First-principles data

formula	case	theory	remark	work function shift relative to the uncoated surface [eV]
bare Cu(111)	ordered monolayer of the carboxylic acid C13H23F3O2 (R-COOH → RCOO* + ½ H2, R = 12,12,12-trifluorododecyl), 4.55 molecules per nm², 1 per cell	r²SCAN+rVV10 on rev-vdW-DF2 geometries	this kind of calculation missed its lab check; such changes were mostly too negative	0.25